Relaxed structures from a DFT study of an As vacancy near the interface of HfO2 on Ga-terminated GaAs(001)

They can include metastable forms and reference structures, such as a clean host or a free molecule. Learned potentials proposed many of the starting structures, and made any amorphous part.

A periodic cell (As79Ga96H4Hf76O174, charge -1), relaxed in HSE06:
429
Lattice="11.3358 11.3358 0 -11.3358 11.3358 0 0.2078 -0.655 27.7449" pbc="T T T"
Ga -5.832 8.313 0.24
Ga 5.504 8.318 0.239
Ga -7.972 10.863 0.216
Ga 3.37 10.858 0.216
Ga -3.037 11.7 0.235
Ga 8.302 11.691 0.229
Ga -0.273 3.044 0.374
Ga -5.42 14.022 0.441
Ga 5.914 14.011 0.444
Ga -0.28 14.386 0.371
Ga 2.514 5.541 0.464
Ga 2.503 16.869 0.464
Ga 0.406 8.157 0.579
Ga 0.396 19.489 0.582
Ga -2.649 5.572 0.772
Ga -2.654 16.912 0.77
As -4.148 9.775 1.529
As 7.182 9.771 1.535
As -6.989 12.62 1.661
As 4.347 12.61 1.666
As -1.403 12.71 1.749
As 9.929 12.702 1.746
As 4.202 18.212 1.747
As 4.208 6.885 1.754
As -9.666 9.817 1.763
As 1.679 9.817 1.767
As 1.342 4.064 1.901
As 1.332 15.391 1.905
As -4.185 15.489 1.947
As 7.153 15.48 1.942
As -1.21 7.035 2.008
As -1.222 18.371 2.015
Ga -11.22 11.242 3.089
Ga -5.534 11.172 3.076
Ga 0.126 11.247 3.084
Ga 5.793 11.161 3.09
Ga -5.645 5.593 3.225
Ga 5.687 5.599 3.24
Ga -2.749 8.524 3.168
Ga 8.567 8.515 3.183
Ga -8.417 13.994 3.166
Ga 2.912 13.982 3.16
Ga 2.905 19.664 3.249
Ga -2.751 2.71 3.298
Ga 2.908 8.333 3.264
Ga -2.747 14.054 3.297
Ga 0.098 5.548 3.405
Ga 0.082 16.874 3.403
As -4.171 7.031 4.562
As 7.146 7.033 4.597
As -6.972 9.793 4.556
As 4.358 9.793 4.591
As -1.289 9.881 4.577
As -9.849 12.618 4.585
As -4.18 12.593 4.601
As 1.503 12.6 4.6
As 7.146 12.583 4.605
As -7.037 15.461 4.607
As 4.295 15.451 4.588
As -1.309 21.209 4.583
As -1.362 4.123 4.717
As 1.538 6.968 4.739
As -1.379 15.468 4.738
As 1.529 18.295 4.723
Ga -2.8 5.591 6.043
Ga -5.573 8.409 6.014
Ga -8.421 11.182 5.986
Ga -2.719 11.246 6.033
Ga 2.912 11.167 6.048
Ga 8.596 11.236 6.048
Ga 0.109 14.033 6.044
Ga 5.733 14.04 6.002
Ga -5.579 14.052 6.009
Ga 0.055 19.741 6.035
Ga 0.103 2.703 6.066
Ga 2.933 5.52 6.12
Ga 0.076 8.433 6.051
Ga 5.73 8.395 6.067
Ga -2.833 16.922 6.085
Ga 2.949 16.863 6.087
As -4.214 4.147 7.44
As -1.351 7.002 7.42
As -9.847 9.796 7.44
As -4.147 9.812 7.415
As 7.165 9.812 7.447
As -6.994 12.613 7.37
As 4.34 12.618 7.427
As -1.333 1.303 7.47
As 1.498 4.108 7.483
As -6.97 6.985 7.456
As 4.327 6.976 7.515
As 1.506 9.771 7.53
As -1.309 12.651 7.468
As 1.515 15.444 7.457
As -4.239 15.49 7.516
As -1.374 18.337 7.451
Ga -2.753 8.406 8.844
Ga -5.572 11.237 8.809
Ga -8.361 14.004 8.829
Ga 0.07 16.887 8.814
Ga 0.075 -0.131 8.886
Ga -2.773 2.732 8.861
Ga -5.574 5.588 8.908
Ga 0.071 5.599 8.852
Ga -8.42 8.387 8.867
Ga 8.53 8.391 8.891
Ga 0.082 11.233 8.912
Ga 5.741 11.209 8.883
Ga 2.966 14.049 8.855
Ga -2.728 14.077 8.875
Ga 5.663 5.563 9.01
Ga 2.855 8.279 9.026
As 1.532 1.298 10.208
As -1.362 4.17 10.221
As -6.978 9.835 10.238
As -4.145 12.623 10.239
As 1.494 18.249 10.241
As -4.15 7.034 10.315
As -1.389 9.817 10.285
As 4.351 9.789 10.317
As 9.93 9.82 10.282
As 7.167 12.634 10.288
As 1.572 12.654 10.282
As -1.316 15.523 10.293
As 4.334 15.488 10.296
As 4.22 4.089 10.372
As 1.54 6.706 10.439
As 7.135 7.019 10.356
Ga 0.452 3.1 11.533
Ga 0.078 8.307 11.523
Ga -8.364 11.283 11.649
Ga -5.551 14.042 11.631
Ga 0.208 14.139 11.642
Ga 0.019 19.665 11.576
Ga -2.748 5.552 11.679
Ga -5.582 8.477 11.716
Ga 2.965 11.233 11.729
Ga 5.777 14.078 11.69
Ga -2.742 16.945 11.722
Ga 2.888 16.864 11.738
Ga -2.861 11.181 11.75
Ga 8.572 11.262 11.791
Ga 5.704 8.407 11.852
Ga 2.486 4.608 12.189
As -1.07 1.508 12.824
As -9.826 9.728 12.846
As 1.525 9.652 12.923
As -1.255 12.686 12.888
As 4.221 6.827 12.961
As -6.992 7.012 13.041
As -4.145 4.198 13.134
As -1.498 7.153 13.095
As -6.996 12.763 13.1
As -4.178 15.541 13.101
As 4.383 12.718 13.168
As -1.371 18.37 13.168
As 7.09 9.842 13.313
As -4.393 9.922 13.315
As 1.513 15.473 13.274
Ga -0.181 10.878 14.039
Ga 11.171 10.959 14.033
Ga -2.638 2.633 14.237
Ga -2.742 13.986 14.243
Ga 3.173 3.335 14.284
Ga 2.876 8.186 14.417
Ga -8.545 8.331 14.364
Ga -5.726 5.512 14.467
Ga 5.565 5.523 14.477
Ga 0.278 17.225 14.525
Ga -2.815 8.633 14.64
Ga 6.061 11.694 14.641
Ga 3.288 14.353 14.634
Ga 8.706 8.554 14.679
Ga -5.409 11.843 14.678
O -1.563 9.977 14.935
O 9.827 10.008 14.934
O -3.741 12.616 14.936
O 7.652 12.622 14.9
Ga -0.168 6.799 15.002
O 1.691 18.323 15.085
O 1.668 6.927 15.203
O 4.327 15.751 15.304
O 4.356 4.352 15.357
O 2.458 2.172 15.476
H 3.366 9.222 15.485
H -7.97 9.286 15.458
O -10.756 11.192 15.715
O 0.51 11.255 15.723
O -2.293 14.35 16.049
O -2.268 3.011 16.055
O 6.031 6.042 16.207
O -5.349 6.118 16.18
O 3.122 13.414 16.177
O -0.257 16.839 16.288
O 8.282 7.822 16.365
O -3.07 7.852 16.354
O -0.341 8.141 16.388
O 5.838 12.23 16.438
O -0.442 5.647 16.473
O -5.56 12.398 16.488
O -0.338 19.517 16.489
O 5.593 9.104 16.784
O -5.766 9.167 16.815
Hf -9.653 12.39 16.836
Hf 10.502 10.236 16.93
Hf -0.933 10.257 16.917
Hf 1.645 12.288 16.996
Hf 7.838 12.824 16.997
Hf -3.526 12.878 17.03
O 3.315 11.154 17.102
O -7.935 11.305 17.062
O 0.777 14.145 17.118
Hf 1.509 18.416 17.14
O 3.623 7.222 17.179
O -2.625 11.215 17.219
O 8.776 11.193 17.213
Hf 4.268 16.609 17.242
O 3.573 18.631 17.174
O 0.738 2.84 17.297
Hf 4.307 5.192 17.262
Hf 1.605 6.997 17.288
Hf -0.922 15.201 17.279
Hf -0.975 3.872 17.363
Hf 6.447 7.54 17.487
Hf -4.923 7.589 17.509
O 2.242 16.516 17.621
O 2.277 5.126 17.724
Hf -1.556 7.272 17.829
O 1.828 8.969 17.83
Hf 3.912 9.389 17.799
Hf -7.456 9.456 17.824
Hf -1.539 18.689 17.845
O 1.809 20.372 17.806
Hf 4.549 12.733 17.908
O 0.066 0.351 18.128
Hf -6.723 12.695 18.108
O 0.018 11.648 18.163
O -7.274 14.725 18.201
O 4.092 14.823 18.257
O -2.038 16.683 18.316
O -2.152 5.332 18.392
O -2.168 2.388 18.571
O -0.994 9.154 18.623
O 6.546 13.282 18.638
O -2.18 13.727 18.583
O -5.941 6.039 18.714
O 5.414 6 18.737
O -4.772 13.273 18.729
O -0.987 20.523 18.72
Hf 2.01 14.912 18.827
O 0.275 18.326 18.847
Hf 1.958 3.52 18.921
O 0.235 7.002 18.887
O -3.367 7.781 18.881
O 7.967 7.789 18.886
O -8.794 12.859 18.941
O 2.481 12.881 18.929
O -6.392 11.026 19.126
O 4.892 11.081 19.068
O -0.057 15.196 19.19
O -0.088 3.979 19.252
O -6.299 8.429 19.331
O 5.049 8.426 19.327
Hf 0.899 9.002 19.648
Hf 0.916 20.318 19.648
Hf -0.727 1.134 19.802
Hf -0.723 12.504 19.842
O 2.562 7.282 20.029
O -8.6 10.087 20.085
O 2.712 10.084 20.107
O 2.574 18.651 20.079
Hf -1.701 16.054 20.192
Hf -1.733 4.724 20.253
Hf 7.667 13.459 20.293
O -2.469 11.803 20.45
O 8.843 11.796 20.407
Hf -3.633 13.47 20.358
Hf -6.797 6.72 20.51
Hf 4.542 6.736 20.507
O 2.279 4.584 20.629
O 2.294 15.925 20.579
O -11.099 10.772 20.657
O 0.211 10.762 20.657
Hf -3.405 8.045 20.823
Hf 7.934 8.053 20.822
Hf -6.491 9.913 20.832
Hf 4.854 9.964 20.768
O -3.63 4.097 20.882
O -3.601 15.467 20.863
O 0.828 1.927 20.974
O -1.59 2.743 21.088
O 0.803 13.22 21.062
O -1.589 14.099 21.091
O -2.064 17.878 21.116
O -2.074 6.551 21.16
O 6.778 9.703 21.238
Hf -9.042 11.776 21.154
Hf 2.294 11.767 21.181
O 5.037 4.756 21.311
O -4.869 6.787 21.343
O 6.465 6.8 21.348
O -4.561 9.685 21.274
O 5.034 16.087 21.316
Hf 1.453 6.403 21.489
O 0.503 8.216 21.506
O -0.175 16.435 21.541
Hf 1.46 17.737 21.494
O 0.486 19.538 21.509
O -0.185 5.111 21.585
O -2.076 9.385 21.606
O 9.258 9.392 21.607
O -7.836 13.532 21.73
O 3.488 13.513 21.734
O -4.567 12.494 21.835
O 6.754 12.503 21.798
O 4.398 8.333 21.938
O -6.929 8.295 21.969
O -7.165 11.276 22.11
O 4.177 11.268 22.113
Hf 8.072 10.953 22.241
Hf 3.396 15.402 22.244
Hf 3.41 4.084 22.273
Hf -3.26 10.935 22.27
Hf -0.054 3.134 22.437
O 3.222 6.226 22.44
Hf -4.651 16.315 22.434
Hf -4.66 4.959 22.452
Hf -0.06 14.48 22.454
O 3.217 17.538 22.458
Hf -0.266 9.85 22.624
Hf -0.266 21.19 22.615
O -9.716 10.753 22.758
O 1.612 10.751 22.772
Hf -1.301 6.304 23.131
Hf -1.303 17.653 23.096
O 1.645 3.884 23.249
O -1.449 11.493 23.182
O 9.888 11.498 23.167
O 1.641 15.228 23.24
O -3.366 6.239 23.377
Hf -6.617 12.799 23.396
Hf 4.718 12.794 23.396
O -3.36 17.604 23.355
O 0.688 6.454 23.535
O -1.424 15.587 23.544
O 0.678 17.78 23.531
O -1.416 4.224 23.55
O -4.983 14.383 23.579
O 6.35 14.378 23.59
O -1.232 8.325 23.736
O -1.233 19.664 23.725
Hf 4.145 7.644 23.846
Hf -7.183 7.608 23.876
O 0.342 1.958 24.002
O 7.606 10.258 24.036
O 0.332 13.309 24.02
O -5.787 5.627 24.065
O 5.564 5.624 24.056
O -3.717 10.24 24.066
O 3.909 3.397 24.22
O 3.902 14.736 24.209
O -6.986 9.767 24.405
O 4.345 9.777 24.41
O -8.345 12.432 24.496
O 2.985 12.436 24.498
O -5.318 7.977 24.62
O 6.012 7.985 24.59
O 2.306 8.299 24.558
O 2.31 19.623 24.559
Hf -8.922 10.375 24.706
Hf 2.41 10.381 24.719
O 0.167 10.225 24.786
O 0.17 21.554 24.773
O -5.44 12.049 24.853
O 5.89 12.048 24.857
Hf -0.781 0.702 25.131
Hf 1.92 2.907 25.088
Hf -0.784 12.045 25.143
Hf 1.919 14.244 25.088
O 3.347 6.129 25.228
O -2.197 2.145 25.302
O -1.698 6.261 25.299
Hf -3.935 6.518 25.324
Hf -5.191 9.855 25.291
Hf 6.155 9.855 25.281
O -2.198 13.497 25.299
Hf -4.209 13.693 25.335
Hf 7.127 13.683 25.344
O 3.339 17.455 25.253
O -1.707 17.623 25.291
Hf -3.944 17.868 25.301
Hf 1.401 6.56 25.425
Hf 1.39 17.893 25.426
O -3.569 4.378 25.534
O -3.574 15.731 25.518
Hf -1.476 4.225 25.575
O 0.615 4.561 25.584
Hf -1.429 8.795 25.637
Hf -1.486 15.585 25.57
O 0.608 15.9 25.579
Hf -1.432 20.119 25.627
Hf 4.747 4.7 25.702
Hf 4.742 16.02 25.704
O -3.326 8.333 26.129
O 7.99 8.356 26.107
O 0.507 1.795 26.447
O -1.771 10.675 26.464
O 9.566 10.666 26.454
O 0.512 13.128 26.454
O 0.09 7.912 26.558
O -8.847 10.63 26.616
O 2.485 10.636 26.628
O 0.087 19.246 26.559
O 3.093 3.878 26.662
O -5.483 6.218 26.715
O 5.854 6.232 26.706
O -5.602 14.406 26.65
O 5.726 14.394 26.654
O 3.085 15.2 26.664
O -6.262 9.26 27.176
O 5.075 9.261 27.172
O -4.023 12.274 27.216
O 7.311 12.265 27.215
H -3.102 5.912 27.49
O 1.768 6.296 27.522
H -3.099 17.249 27.482
O 1.75 17.621 27.526
O -1.306 3.721 27.581
O -1.309 15.066 27.573

A periodic cell (As79Ga96H4Hf76O174, charge -2, net moment 1 μB), relaxed in HSE06:
429
Lattice="11.3358 11.3358 0 -11.3358 11.3358 0 0.2078 -0.655 27.7449" pbc="T T T"
Ga -5.832 8.318 0.237
Ga 5.517 8.321 0.242
Ga -7.965 10.87 0.216
Ga 3.375 10.87 0.218
Ga -3.035 11.703 0.232
Ga 8.303 11.707 0.241
Ga -0.272 3.055 0.385
Ga -5.414 14.033 0.448
Ga 5.921 14.033 0.448
Ga -0.273 14.393 0.371
Ga 2.516 5.55 0.467
Ga 2.512 16.882 0.453
Ga 0.412 8.165 0.577
Ga 0.411 19.504 0.575
Ga -2.645 5.587 0.776
Ga -2.643 16.925 0.772
As -4.149 9.785 1.529
As 7.194 9.789 1.541
As -6.985 12.632 1.662
As 4.357 12.629 1.667
As -1.401 12.718 1.746
As 4.202 18.227 1.75
As -1.403 1.382 1.758
As 4.214 6.896 1.758
As -9.659 9.833 1.766
As 1.683 9.83 1.766
As 1.345 4.078 1.908
As -4.178 4.163 1.95
As 1.343 15.417 1.9
As -4.178 15.505 1.948
As -1.205 7.05 2.011
As -1.208 18.393 2.01
Ga -5.532 11.186 3.082
Ga 5.816 11.192 3.096
Ga -11.205 11.266 3.102
Ga 0.129 11.262 3.088
Ga -5.642 5.616 3.231
Ga 5.7 5.618 3.246
Ga -2.749 8.54 3.171
Ga 8.597 8.549 3.187
Ga -8.41 14.01 3.174
Ga 2.927 14.016 3.159
Ga -2.739 2.735 3.311
Ga 2.919 8.353 3.266
Ga -2.741 14.069 3.298
Ga 2.914 19.689 3.259
Ga 0.102 5.563 3.413
Ga 0.112 16.916 3.405
As -4.172 7.054 4.567
As 7.173 7.062 4.582
As -6.972 9.823 4.572
As 4.375 9.825 4.579
As -1.289 9.895 4.58
As 10.047 9.908 4.604
As -9.838 12.641 4.599
As -4.178 12.61 4.604
As 1.505 12.639 4.584
As 7.17 12.608 4.626
As -7.028 15.482 4.611
As 4.311 15.474 4.603
As -1.353 4.144 4.734
As 1.546 6.986 4.74
As -1.347 15.49 4.714
As 1.537 18.345 4.752
Ga -5.575 8.432 6.026
Ga 5.77 8.44 6.046
Ga -8.412 11.215 6.022
Ga 2.931 11.223 6.014
Ga -2.722 11.26 6.039
Ga -5.581 14.067 6.02
Ga 5.767 14.075 6.028
Ga 0.116 2.725 6.094
Ga 2.939 5.54 6.128
Ga -2.806 5.613 6.051
Ga 0.072 8.437 6.053
Ga 8.644 11.289 6.09
Ga 0.114 14.059 6.052
Ga 2.957 16.893 6.096
Ga -2.777 16.958 6.05
Ga 0.089 19.821 6.092
As -1.354 7.007 7.43
As -4.153 9.839 7.429
As 7.192 9.85 7.449
As 4.356 12.645 7.424
As -7.005 12.658 7.411
As -1.299 1.356 7.537
As 1.516 4.131 7.501
As -4.176 4.163 7.479
As -6.971 7.012 7.472
As 4.372 7.012 7.472
As 1.507 9.84 7.467
As -9.847 9.902 7.533
As -1.315 12.673 7.471
As -4.17 15.511 7.452
As 1.521 15.47 7.464
As -1.348 18.371 7.452
Ga -2.769 8.407 8.845
Ga -5.588 11.256 8.831
Ga 0.081 16.918 8.827
Ga 2.941 2.682 8.914
Ga -0.018 5.512 8.874
Ga -5.566 5.606 8.909
Ga 5.778 5.603 8.91
Ga -8.417 8.425 8.886
Ga 2.911 8.399 8.901
Ga 8.594 8.462 8.892
Ga 0.086 11.255 8.902
Ga 5.79 11.271 8.887
Ga -2.737 14.095 8.887
Ga 2.982 14.074 8.854
Ga -2.667 2.844 8.972
Ga 0.161 0.063 9.072
As 1.48 6.909 10.209
As 4.341 4.185 10.251
As -4.141 7.029 10.328
As 7.182 7.057 10.319
As -1.403 9.845 10.266
As 4.371 9.834 10.29
As -6.979 9.854 10.274
As 9.964 9.884 10.309
As -4.19 12.67 10.269
As 1.578 12.671 10.27
As 7.219 12.66 10.303
As -1.315 15.539 10.294
As 4.35 15.496 10.303
As 1.5 18.277 10.26
As -1.146 4.046 10.449
As 1.502 1.578 10.513
Ga 0.043 8.345 11.534
Ga -2.713 5.478 11.607
Ga -8.389 11.329 11.649
Ga 0.21 14.148 11.634
Ga 0.037 19.713 11.598
Ga 2.675 5.32 11.722
Ga -5.589 8.457 11.714
Ga -2.873 11.204 11.735
Ga 2.979 11.26 11.715
Ga -5.608 14.104 11.677
Ga 5.811 14.087 11.695
Ga 2.9 16.872 11.735
Ga -2.736 16.976 11.717
Ga 5.724 8.42 11.788
Ga 8.589 11.276 11.871
As -1.009 1.554 12.74
Ga 1.282 3.511 12.889
As 1.518 9.681 12.898
As -9.838 9.773 12.9
As -1.259 12.698 12.881
As 4.24 6.88 12.98
As -4.114 4.184 13.149
As -6.994 7.005 13.062
As -1.49 7.107 13.07
As -4.179 15.572 13.104
As 4.392 12.721 13.162
As -7.01 12.771 13.164
As -1.366 18.38 13.166
As 7.055 9.803 13.327
As -4.363 9.888 13.294
As 1.519 15.467 13.263
Ga -0.191 10.888 14.034
Ga 11.077 11.006 14.036
Ga -2.608 2.542 14.212
Ga -2.743 14.005 14.235
Ga 2.819 8.213 14.395
Ga 2.764 19.658 14.368
Ga 5.508 5.455 14.475
Ga 5.61 16.805 14.46
Ga 0.268 17.203 14.507
Ga -2.783 8.594 14.615
Ga 6.039 11.663 14.648
Ga -5.373 11.775 14.631
Ga 3.278 14.331 14.634
Ga 3.042 3.03 14.712
Ga 8.677 8.52 14.686
O -1.546 9.948 14.926
O -3.749 12.636 14.905
O 7.626 12.587 14.915
Ga -0.167 6.753 14.978
O 9.8 9.967 14.962
O 1.661 18.311 15.086
O 1.671 6.912 15.178
O 4.309 15.729 15.307
O 4.257 4.361 15.355
H -7.967 9.228 15.486
H 3.384 9.194 15.466
O -10.809 11.242 15.73
O 0.515 11.23 15.717
O -2.3 14.331 16.044
O -2.274 2.952 16.056
O 5.98 6.018 16.191
O -5.356 6.066 16.183
O 3.106 13.39 16.179
O -3.051 7.803 16.331
O -8.175 13.381 16.28
O -0.248 16.795 16.278
O 8.243 7.779 16.372
O -0.328 8.097 16.379
O 5.818 12.202 16.449
O -0.441 5.604 16.451
O -5.516 12.192 16.464
O -0.394 19.471 16.5
O -5.784 9.074 16.816
O 5.562 9.094 16.808
Hf -0.92 10.215 16.911
Hf 10.473 10.195 16.929
Hf -9.693 12.257 17.013
Hf 1.639 12.259 17
Hf -3.534 12.819 16.997
Hf 7.823 12.793 17
O 3.31 11.128 17.116
O 0.758 14.103 17.133
Hf 1.448 18.351 17.139
O 0.765 2.792 17.155
O 3.615 7.206 17.213
O -8.044 11.099 17.154
O -2.61 11.166 17.198
O 8.76 11.159 17.231
Hf 4.251 16.578 17.249
O 3.517 18.572 17.179
Hf -0.959 3.809 17.32
Hf 4.3 5.169 17.293
Hf 1.601 6.981 17.265
Hf -0.935 15.174 17.276
Hf -4.89 7.532 17.49
Hf 6.421 7.52 17.481
O 2.217 16.465 17.625
O 2.261 5.093 17.671
Hf -1.544 7.223 17.815
O 1.81 8.952 17.821
Hf -7.49 9.316 17.831
Hf 3.893 9.373 17.845
O 1.745 20.298 17.808
Hf -6.805 12.699 17.932
Hf 4.539 12.712 17.918
Hf -1.582 18.664 17.871
O 0.038 0.289 18.196
O 0.014 11.608 18.164
O 4.078 14.794 18.269
O -2.065 16.647 18.311
O -2.12 5.28 18.375
O -7.239 14.769 18.358
O -2.184 2.355 18.589
O -0.991 9.107 18.617
O -4.799 13.286 18.634
O 6.529 13.263 18.644
O -2.187 13.682 18.569
O -5.955 6.029 18.71
O 5.422 6.006 18.744
O -1.022 20.49 18.732
Hf 1.992 14.877 18.838
Hf 1.991 3.505 18.889
O 0.247 6.954 18.874
O -3.346 7.734 18.871
O 7.929 7.775 18.897
O 2.471 12.846 18.941
O 0.227 18.274 18.867
O -8.867 12.825 18.987
O -6.432 11.089 19.119
O 4.885 11.073 19.093
O -0.078 3.839 19.221
O -0.078 15.168 19.192
O -6.293 8.414 19.345
O 5.045 8.419 19.356
Hf 0.89 8.977 19.645
Hf 0.887 20.29 19.656
Hf -0.743 12.49 19.829
Hf -0.745 1.123 19.858
O 2.561 7.265 20.03
O -8.623 10.049 20.087
O 2.706 10.061 20.094
O 2.557 18.631 20.067
Hf -1.724 4.67 20.233
Hf -1.717 16.031 20.191
Hf 7.644 13.436 20.297
Hf -3.68 13.451 20.285
O -2.494 11.788 20.417
O 8.824 11.778 20.434
Hf -6.804 6.728 20.522
Hf 4.543 6.722 20.52
O 2.27 4.556 20.61
O 0.202 10.74 20.65
O 2.277 15.901 20.58
O 0.213 22.071 20.677
Hf -3.398 8.023 20.81
Hf 7.919 8.037 20.835
Hf -6.474 9.954 20.774
Hf 4.855 9.953 20.789
O -3.625 15.438 20.839
O -3.633 4.079 20.864
O 0.798 1.865 21.06
O -1.604 2.723 21.115
O -2.077 6.509 21.139
O 0.791 13.202 21.053
O -1.606 14.079 21.085
O -2.082 17.857 21.113
O -4.551 9.672 21.234
Hf -9.041 11.748 21.155
Hf 2.288 11.755 21.163
O 5.035 4.739 21.324
O -4.867 6.775 21.338
O 6.767 9.684 21.275
O 5.031 16.079 21.314
O 6.456 6.785 21.366
Hf 1.45 6.381 21.481
O 0.489 8.189 21.499
O -0.189 16.416 21.537
Hf 1.448 17.715 21.483
O 0.462 19.507 21.516
O -0.181 5.078 21.559
O -2.078 9.368 21.595
O 9.241 9.374 21.631
O -7.851 13.506 21.742
O 3.489 13.503 21.721
O -4.59 12.477 21.789
O 6.727 12.478 21.808
O 4.384 8.32 21.948
O -6.928 8.311 21.952
O -7.173 11.25 22.12
O 4.155 11.255 22.122
Hf -3.269 10.931 22.236
Hf 3.392 15.391 22.236
Hf 3.4 4.058 22.261
Hf 8.067 10.938 22.267
Hf -4.658 4.952 22.439
O 3.218 6.205 22.435
Hf -0.072 14.463 22.444
Hf -4.65 16.281 22.438
O 3.217 17.535 22.439
Hf -0.058 3.119 22.459
Hf -0.273 9.84 22.614
Hf -0.269 21.177 22.626
O -9.722 10.733 22.768
O 1.604 10.739 22.762
Hf -1.304 6.295 23.111
Hf -1.305 17.641 23.094
O -1.456 11.482 23.168
O 9.887 11.492 23.177
O 1.635 15.211 23.23
O 1.643 3.877 23.254
O -3.365 6.238 23.364
Hf -6.622 12.778 23.393
Hf 4.721 12.788 23.388
O -3.361 17.581 23.355
O 0.682 6.436 23.526
O -1.429 15.573 23.541
O 0.678 17.757 23.524
O -1.421 4.23 23.554
O -4.976 14.363 23.572
O 6.357 14.368 23.584
O -1.234 8.315 23.727
O -1.23 19.648 23.739
Hf -7.193 7.624 23.849
Hf 4.143 7.629 23.849
O 0.34 1.957 24.03
O -3.735 10.241 24.032
O 0.328 13.298 24.015
O -5.774 5.615 24.058
O 5.571 5.611 24.062
O 7.623 10.252 24.072
O 3.911 3.391 24.217
O 3.904 14.73 24.199
O -6.993 9.76 24.413
O 4.343 9.763 24.412
O 2.301 8.29 24.549
O -8.348 12.427 24.504
O 2.982 12.43 24.492
O 2.296 19.621 24.544
O -5.326 7.971 24.596
O 6.013 7.978 24.588
Hf -8.926 10.37 24.71
Hf 2.409 10.376 24.709
O 0.162 10.215 24.781
O 0.162 21.551 24.786
O -5.443 12.04 24.858
O 5.888 12.041 24.855
Hf -0.783 0.699 25.148
Hf 1.923 2.902 25.097
Hf -0.787 12.036 25.136
Hf 1.916 14.24 25.08
O 3.342 6.12 25.224
O 3.338 17.455 25.23
O -2.197 2.149 25.306
O -1.706 6.271 25.294
Hf -3.945 6.516 25.308
Hf -5.184 9.842 25.28
Hf 6.148 9.844 25.289
O -2.2 13.486 25.296
Hf -4.212 13.681 25.339
Hf 7.125 13.681 25.344
O -1.708 17.605 25.289
Hf -3.944 17.853 25.301
Hf 1.396 6.554 25.42
Hf 1.39 17.891 25.416
O -3.571 4.38 25.531
O -3.574 15.718 25.523
Hf -1.483 4.234 25.58
O 0.611 4.562 25.587
Hf -1.433 8.782 25.628
Hf -1.484 15.573 25.568
O 0.609 15.893 25.575
Hf -1.441 20.12 25.635
Hf 4.745 4.693 25.702
Hf 4.74 16.024 25.693
O -3.344 8.344 26.106
O 7.988 8.337 26.117
O 0.509 1.792 26.464
O -1.779 10.666 26.455
O 9.563 10.666 26.469
O 0.507 13.126 26.451
O 0.087 7.908 26.555
O -8.852 10.623 26.622
O 2.494 10.628 26.619
O -5.607 14.403 26.65
O 5.725 14.401 26.649
O 0.083 19.244 26.554
O 3.09 3.877 26.667
O -5.488 6.222 26.707
O 5.852 6.229 26.708
O 3.084 15.206 26.654
O -6.258 9.264 27.173
O 5.085 9.266 27.176
O -4.014 12.289 27.22
O 7.318 12.284 27.219
H -3.097 5.919 27.486
O 1.774 6.305 27.517
H -3.097 17.256 27.483
O 1.763 17.635 27.513
O -1.304 3.732 27.584
O -1.305 15.072 27.575
